| Formula | Symmetry | Functional | Remark | Result |
|---|---|---|---|---|
| MgAl4S7 | Pmn21, #31 | DFT (r2SCAN) | signs depend on the cell's orientation | r23 (ionic) 0.98 pm/V; r33 (ionic) -0.55 pm/V; r13 (ionic) 0.65 pm/V; r51 (ionic) 0.77 pm/V; r42 (ionic) 0.11 pm/V |
| SiNF | Pmn21, #31 | r2SCAN and r2SCAN+rVV10 | signs depend on the cell's orientation | r33 (ionic) -0.27 pm/V |